Crystal	Symmetry	Functional	Remark	ΔH$_{mix}$ relative to Cd$_{3}$Mg$_{2}$S$_{4}$Se (Imm2) and Hg$_{3}$Mg$_{2}$S$_{4}$Se (Imm2) [meV atom⁻¹]
orthorhombic CdHg$_{2}$Mg$_{2}$S$_{4}$Se	No. 44	r2SCAN-L	doubtful: it includes the strain energy of another functional's geometry	5.677